{"formula": "antipolar orthorhombic (Pbca) ZrO2 with N on 3.12% of the anion sites and compensating vacancies on 1.56% of the O sites", "case": "stress-free, Zr32O61N2 cell", "xc": "HSE06 on r²SCAN+rVV10 geometries", "remark": "not checked against measurements", "calculated band gap (counting any defect levels) [eV]": 4.56}
{"formula": "gaseous FeI2(CO)3", "case": "name: tricarbonyldiiodoiron", "xc": "ωB97X-D3(BJ)", "remark": "a ground state's spin is unsure", "Fe-I distance (center to ligand) [Å]": 2.523, "shortest Fe-C distance (center to ligand) [Å]": 1.876, "longest Fe-C distance (center to ligand) [Å]": 2.084, "smallest C-Fe-C angle [degrees]": 95, "largest C-Fe-C angle [degrees]": 170, "smallest C-Fe-I angle [degrees]": 89}
{"formula": "gaseous IrO2Br2", "case": "name: dibromodioxoiridium", "xc": "ωB97M-V//ωB97X-D3(BJ)", "Br 4p share of the extra electron's orbital in the relaxed anion [%]": 68, "Ir 5d share of the extra electron's orbital in the relaxed anion [%]": 31, "root-mean-square radius of the extra electron's orbital in the relaxed anion [Å]": 2.4}
{"formula": "COS adsorbed on Ru(0001) precovered with 1 ML H in fcc hollows", "case": "molecular adsorption, coverage 0.99 nm⁻²", "xc": "r²SCAN+rVV10", "remark": "partly dissociated, with a bond stretched by over 18%; at best metastable, as a reacted form is lower in r2SCAN+rVV10", "net Bader charge on the adsorbate [e]": -0.42, "work function change on adsorption [eV]": 0.34}